Calculated properties

Mo3WP6SbAs (Cm, #8) by PBEsol → B0 178 GPa
Sn2Ag2Mg2Sr (R-3m, #166) by MACE-MPA-0 (machine-learned potential) → B0 38 GPa
OsCs2O2F4 (C2/m, #12) by SevenNet-0 (machine-learned potential) → B0 18 GPa
NiPt4Sr2Ge3 (P-4m2, #115) by MACE-MPA-0 (machine-learned potential) → B0 97 GPa
GaFe4Hf5 (P4/mmm, #123) by PET-OMat-S (machine-learned potential) → B0 146 GPa
Ru5Co2 (R-3m) by PET-OMat-S (machine-learned potential) → B0 250 GPa
Ag4Au (I4/m, #87) by EAM (force field) → B0 105 GPa
Ga4YSr (I-4m2, #119) by MACE-MPA-0 (machine-learned potential) → B0 57 GPa
RuTa8 (I4/mmm, #139) by MACE-MPA-0 (machine-learned potential) → B0 235 GPa
SiBiTe3 (R-3) by rVV10 → B0 26 GPa
ZnCd3Te3Se (Cm, #8) by PET-OMat-S (machine-learned potential) → B0 38 GPa
Zr4HfC4 (I4/m, #87) by PET-MAD-S 1.6 (machine-learned potential) → B0 167 GPa
Al2CuCo2 (I4/mmm, #139) by MACE-MPA-0 (machine-learned potential) (remark: doubtful: it relaxed to a cell whose proportions differ from the given one's by over 8%) → B0 154 GPa
AlCu2IrSc4 (R-3m, #166) by PBEsol → B0 107 GPa
Sc5MoN6 (C2/m) by PBEsol → B0 238 GPa
SrBaSi4 (P2/m, #10) by r2SCAN → B0 59 GPa